- La5RuIn2 (space group No. 55): r2SCAN intensity reflection coefficient at 450 nm 52 %, intensity reflection coefficient at 550 nm 55 %, intensity reflection coefficient at 633 nm 54 %, intensity reflection coefficient at 650 nm 54 %
- BaAu5Ge2 (space group No. 71): r2SCAN intensity reflection coefficient at 450 nm 53 %, intensity reflection coefficient at 550 nm 55 %, intensity reflection coefficient at 633 nm 54 %, intensity reflection coefficient at 650 nm 54 %
- MnFeB (space group No. 63): r2SCAN intensity reflection coefficient at 450 nm 51 %, intensity reflection coefficient at 550 nm 57 %, intensity reflection coefficient at 633 nm 58 %, intensity reflection coefficient at 650 nm 58 %
- Zr2Ru (space group No. 139): r2SCAN intensity reflection coefficient at 450 nm 59 %, intensity reflection coefficient at 550 nm 55 %, intensity reflection coefficient at 633 nm 53 %, intensity reflection coefficient at 650 nm 52 %